Calculated properties

When a vacant Si site near the interface of SiO₂ on 4H-SiC(11-20) (5.3 Å into the 4H-SiC from interface 1, at a site bonded to 4 C) is calculated with HISS (remark: one site in one model; shallow levels aren't counted; the defect moves or rebonds away from this site), the stable charge state in the p-type limit (E_F at the top of the 4H-SiC valence band) is 2 e and the stable defect charge in the n-type limit (E_F = E_CBM) of 4H-SiC is -3 e.